thermal-mode ALD of Ni2Al3, step 1 Ni(CO)4, step 2 Al(CH3)3, on the Al-terminated Ni2Al3(10-11) growth surface (doses: 10 Pa for 2 s then 100 Pa for 10 s, with 5 s purges) was studied in a mean-field microkinetic model on RPBE//rev-vdW-DF2 (worse than guessing on published processes) (remark: this model missed its lab check; growth from the precursor alone may be false; the model has no sink for the precursor's carbon, so any that stays limits growth; saturation is unsure, as dense layers rebuild the surface; the cycles deposit an excess of the co-reactant's metal, with solid C favoured; the co-reactant alone keeps depositing its own metal; not yet steady), where its net Al atom uptake per ALD cycle at 400 °C equals 16 atoms/nm² and its net Ni atom uptake per ALD cycle at 400 °C equals 0.00 atoms/nm².